RhPdZnGe in P4mm was studied in PET-OMat-S (machine-learned potential), where its lowest optical phonon at the zone centre (negative if imaginary) equals 70.87 cm⁻¹.